Li2ReBr4Cl2 [P-1] by HSE06 hybrid DFT (remark: not the ground state; doubtful: it includes the strain energy of another functional's geometry) -> energy of mixing from Li2ReCl6 and Li2ReBr6 in the R-3 structure 1.592 meV/atom